{"compound": "Ca8AuGa2", "space_group": "C2/m, no. 12", "method": "DFT-r2SCAN", "interband part of Im ε(ω) at a photon energy of 0.5 eV": 48, "interband part of Im ε(ω) at a photon energy of 0.75 eV": 44, "interband part of Im ε(ω) at a photon energy of 1 eV": 35, "interband part of Im ε(ω) at a photon energy of 1.25 eV": 26, "interband part of Im ε(ω) at a photon energy of 1.5 eV": 21, "interband part of Im ε(ω) at a photon energy of 2 eV": 11}
{"compound": "Sc4CoAl3", "space_group": "P4/mmm, no. 123", "method": "DFT-r2SCAN", "interband part of Im ε(ω) at a photon energy of 3 eV": 16, "interband part of Im ε(ω) at a photon energy of 5 eV": 6.7}
{"compound": "Sr2CuAu4Si3", "space_group": "P-4m2", "method": "DFT-r2SCAN", "interband part of Im ε(ω) at a photon energy of 3 eV": 9.0, "interband part of Im ε(ω) at a photon energy of 5 eV": 5.6}
{"compound": "K2PbO3", "space_group": "P63/mcm", "method": "DFT-r2SCAN", "main component Vzz of the EFG tensor at Pb [×10²¹ V/m²]": 5.32, "Pb-site field-gradient asymmetry parameter": 0.00, "main component Vzz of the EFG tensor at O [×10²¹ V/m²]": -9.06, "O-site field-gradient asymmetry parameter": 0.82, "magnitude of the O quadrupole coupling constant [MHz]": 5.61, "frequency of the uppermost O NQR line [MHz]": 1.53}
{"compound": "SnSbBS4", "space_group": "P21, no. 4", "method": "r2SCAN+rVV10", "average Bader charge of Sn [e]": 1.10, "average Bader charge of Sb [e]": 1.28, "average Bader charge of B [e]": 1.77, "average Bader charge of S [e]": -1.04}
{"compound": "KAgTcBr6", "space_group": "P-31c", "method": "r2SCAN+rVV10", "Tc–Br nearest-neighbor distance [Å]": 2.52, "Ag–Br nearest-neighbor distance [Å]": 2.85, "K–Br nearest-neighbor distance [Å]": 3.20}
{"compound": "Co2(SO4)3", "space_group": "P-1, no. 2", "method": "r2SCAN+U shifted to the HSE06 gap", "index of refraction at 589 nm for light polarized almost perpendicular to the ac-plane": 1.98, "refractive index at 589 nm at 38° to the c axis": 2.14, "real part of the refractive index at 589 nm with the electric field 13° off the a axis": 2.27}
{"compound": "YAu2Zn2Ga2", "space_group": "R-3m, no. 166", "method": "DFT-r2SCAN", "theoretical bandgap [eV]": 0.00}